DFT results

| compound | system | method | remark | G(products) − G(reactants) at 25 °C [kJ mol⁻¹] |
|---|---|---|---|---|
| aqueous-phase reaction between S(O)2(OH)(OOH) and SiH3(GeH3) forming H2SO4 and SiH3(OGeH3) | undissociated molecules at 1 mol/L in pure water, no explicit solvent | LC-ωPBE-D3(BJ)/SMD//B3LYP-D4 | checked against only a few measurements | -446.1 |
| the aqueous reaction SiF3(Ge(SiH3)3) + H2O2 → SiF3(OGe(SiH3)3) + H2O | undissociated molecules at 1 mol/L in pure water, no explicit solvent | PBE0-D3(BJ)/SMD//B3LYP-D4 | checked against only a few measurements | -423.2 |
| the aqueous reaction H2O2 + SiF2(OH)(CH2SiH3) → H2O + SiF2(OH)(OCH2SiH3) | undissociated molecules at 1 mol/L in pure water, no explicit solvent | LC-ωPBE-D3(BJ)/SMD//B3LYP-D4 | checked against only a few measurements | -292.7 |
| aqueous-phase reaction between Si(CH3)3(NHSiF3) and H2O forming Si(CH3)3(NH2) and SiF3(OH) | undissociated molecules at 1 mol/L in pure water, no explicit solvent | ωB97M-V/C-PCM//B3LYP-D4 | checked against only a few measurements | -26.0 |